First-principles data

r2SCAN+D3 predicts that zircon-type O4PTb has an electronic permittivity of 3.14.